With DFT-r2SCAN, we obtain for TiSiO4 (C2/m) a smallest interatomic separation of 1.769 Å.

Calculations on Ba2CaB2O6 (C2/m) with DFT-PBEsol yield a smallest interatomic separation of 1.386 Å.

With DFT-PBE, we obtain for In2AlAs3 (Cc) a smallest interatomic separation of 2.484 Å.

Calculations on TiGeO4 (P21/c) with DFT-PBEsol yield a smallest interatomic separation of 1.882 Å.

With DFT-r2SCAN, we obtain for Cu2PdSn (P21/m) a smallest interatomic separation of 2.544 Å.

Calculations on MnVO4 (P21/c) with DFT-PBE yield a smallest interatomic separation of 1.878 Å.

With DFT-PBE, we obtain for CdHg2ZnS4 (Cm) a smallest interatomic separation of 2.357 Å.

With DFT (LDA), we obtain for In2Ga2AlAs5 (Cm) a smallest interatomic separation of 2.428 Å.

With DFT-PBEsol, we obtain for ZrGeSi (C2/c) a smallest interatomic separation of 2.657 Å.

Calculations on Au2Cu3 (C2/m) with DFT-PBEsol yield a smallest interatomic separation of 2.572 Å.

With DFT-PBEsol, we obtain for PdSeS (P21/c) a smallest interatomic separation of 2.117 Å.

Calculations on NiCu2 (C2/m) with DFT-PBE yield a smallest interatomic separation of 2.491 Å.